r2SCAN+rVV10 predicts that BaP15 in P-1 (at 300 K) has a median speed (heat carriers along the worst direction) of 1.5 km/s and a median lifetime (heat carriers along the worst direction) of 18 ps.

r2SCAN meta-GGA predicts that NaCuO2 in C2/m (at 600 K) has a median speed (heat carriers along the best direction) of 4.4 km/s and a median lifetime (heat carriers along the best direction) of 1.8 ps.

r2SCAN+rVV10 gives RbFe2Se3 in Cmcm (at 600 K) a median speed (heat carriers along the best direction) of 1.2 km/s and a median lifetime (heat carriers along the best direction) of 1.4 ps.

r2SCAN meta-GGA gives CaPtTeO6 in P312 (at 600 K) a median speed (heat carriers along the worst direction) of 1.6 km/s and a median lifetime (heat carriers along the worst direction) of 8.1 ps.